First-principles data

tungsten silicide WSi₂ (I4/mmm), exactly stoichiometric; r²SCAN + transition-state theory with r²SCAN vibrations (remark: this method missed its lab check on diffusion in compounds; a lower path may exist; uses lower magnetic states in which it wasn't relaxed; may not be converged with the cell's size); E_a of W net-transport diffusivity (not tracer) at 300 °C, ∥ c: 8.88 eV; log₁₀ of the c-axis W diffusivity for net mass transport (not the tracer diffusivity) in cm²/s at 100 °C: -117.8; log₁₀ of the c-axis W diffusivity for net mass transport (not the tracer diffusivity) in cm²/s at 300 °C: -76.0; log₁₀ of the c-axis W diffusivity for net mass transport (not the tracer diffusivity) in cm²/s at 400 °C: -64.4; c-axis diffusion prefactor D_0 for net mass transport of W (non-tracer): 100 cm²/s; activation volume for net-transport (non-tracer) diffusion of W along the c axis: 1.40 atomic volumes